ordered AgGaSe1.5S0.5 [C2] was studied in the study of doping limits (r²SCAN+rVV10, against HSE06's band edges), where its n-type doping limit below the CBM equals 0.482 eV and its p-type doping limit relative to the valence band maximum equals -0.11 eV.